Simulation summary

Compound; Symmetry; System; Theory; Remark; Result
polar orthorhombic ZrO2 with Ge substituting for 6.25% of the cations; -; (001) layer strained biaxially by -3%, random alloy modelled by a single Zr30Ge2O64 SQS, no domain walls, long axis as 1 and polarization direction as 3, fluorite taken as the nonpolar reference; r2SCAN+rVV10; not checked against measurements; "elastic constant C44 89 GPa; elastic constant C55 93 GPa; elastic constant C66 141 GPa"
diamond (C); -; O(C); r2SCAN with HSE06 band edges; -; highest stable charge 2 e
otherwise H-passivated Si(110) surface; -; "reaction GeH3* + H* → GeH2* + H2(g) (elimination from an adsorbed fragment; the group's H leaves with the other site's H) at two bonded surface atoms (Si-GeH3 and Si-H), in-plane supercell area 1.25 nm²"; RPBE//r2SCAN+rVV10; "not checked against measurements; the path's product lies well above the lowest"; "reaction energy (to the separated products) 2.01 eV; reaction energy (to the adsorbed products, before desorption) 2.03 eV; desorption energy of the gaseous product -0.02 eV"
chlorine-on-oxygen substitutional defect in amorphous indium-gallium-zinc oxide (In:Ga:Zn molar ratio of 1:3:2); -; charge +1, as a chloride ion, with Cl bonded to Ga at 2.22 Å, Zn at 2.39 Å; r2SCAN meta-GGA; a learned potential made the glass; "highest harmonic wavenumber of the defect's atoms, with the host held 319 cm-1; Bader charge of that Cl -0.63 e"
bare monoclinic HfO2(-111); -; Cl atom (bonded to 2 Hf of the surface) of reacted SiCl4 (split into Cl3Si (on Hf and O) and Cl (on Hf)), coverage 0.76 per nm²; HSE06 ΔSCF on r2SCAN+rVV10 geometries; "not checked against measurements; other products may be lower"; core-level Cl 2p3/2 binding-energy shift (relative to Cl bonded to Si in gaseous SiCl4) -3.24 eV
cubic Ir; Fm-3m, no. 225; isolated 0.19 nm thick (100) slab, 1-atomic-layer slab; RPBE on rescaled r2SCAN geometries; "this method missed its lab check on elements' work functions; the relaxation wasn't fully converged"; work function 5.64 eV
polar orthorhombic (Pca21) ZrO2 with Si on 3.12% of the cation sites and uncompensated vacancies on 1.56% of the O sites; -; stress-free, one quasi-random Zr31SiO63 cell; r2SCAN+rVV10; not checked against measurements; "Hill bulk modulus 197 GPa; Hill shear modulus 99 GPa"
gaseous IrOBr⁻; -; doublet, anion of: bromooxoiridium; ωB97X-D3(BJ); a ground state's spin is unsure; "Hirshfeld charge on the Ir atom -0.24 e; Hirshfeld charge on the O atom -0.38 e; Hirshfeld charge on the Br atom -0.38 e; Hirshfeld spin population on the Ir atom 0.64; Hirshfeld spin population on the O atom 0.30; Hirshfeld spin population on the Br atom 0.06"
gas-phase dissociative ionization e⁻ + W(vinyl)Cl5 → WCl5 + C2H3⁺ + 2 e⁻; -; -; PBE0-D3(BJ)//ωB97X-D3(BJ); not checked against measurements; thermochemical threshold energy at 0 K 10.11 eV
HfCl4 adsorbed on hydroxylated tetragonal SrTiO3(001), SrO-terminated, with 3.3 OH bridging two Sr and 3.3 lattice OH per nm²; -; associative (non-dissociative) adsorption at 0.83 nm⁻²; RPBE-D3//r2SCAN+rVV10; "not checked against measurements; the real surface's reconstruction is left out; the surface is metastable, as it has a lower form; a bond of the surface opens"; adsorption energy (negative if bound) -3.31 eV
*CH2C(C)O → *CHC(C)O + *H over Mo(110); -; -; optB88-vdW//rev-vdW-DF2; not checked against measurements; reaction energy (each species adsorbed separately) 0.20 eV
4H-SiC; P6_3mc, no. 186; Sb(C), 4H structure, orientationally averaged, h site of the C sublattice, charge-neutral, 1 unpaired spin, 1×10²⁰ defects per cm³; r2SCAN + T-matrix and Boltzmann transport; "this method missed its lab check; leaves out scattering by the defect's spin or reorientation"; "lattice thermal conductivity at 300 K (with only the defect's mass change) 156 W/(m K); lattice thermal conductivity at 300 K (with only the defect's force-constant change) 275 W/(m K)"
amorphous AlN; -; reaction Al-N + NH3 → Al-NH2 + H-N of one molecule with one Al-N bond, at one 1.86 Å bond picked for a low transition state, with the attacked Al bonded to 4 N, and the leaving N to 4 Al at angles of 86°, 107° and 162° to the bond; r2SCAN+rVV10; "not checked against measurements; a learned potential made the glass; other bonds change too; the search is unsure in glasses with a metal"; energy of the molecule beside the bond before it reacts (relative to the free gas and the empty glass) -0.10 eV
titanium impurity at the CSL Σ5 (310)[001] symmetric tilt boundary in fcc rhodium; -; one solute per 0.91 nm² of boundary area; DFT (PBEsol); only its sign in r2SCAN was checked against measurements; Rice-Wang change in the work of separation per solute atom (negative if embrittling) (solute at its most stable site on either fracture surface) -0.17 eV
MoH(NH3)Cp2 adsorbed on Mo/N-terminated β-Mo2N(001); -; -; rev-vdW-DF2; -; "longest Mo-C bond length within the adsorbate 2.54 Å; longest Mo-H bond length within the adsorbate 2.15 Å; Mo-N bond length within the adsorbate 2.31 Å"
polar orthorhombic HfO2 whose cation sites are 6.25% La and 6.25% Gd, with 3.12% of the O sites vacant to compensate; -; stress-free, one SQS (Hf28La2Gd2O62), homogeneous switching, polar layers become spacers and spacers become polar; HSE06 on r2SCAN+rVV10 geometries; "not checked against measurements; includes an atom's hop to another site"; switching barrier 59.8 meV per formula unit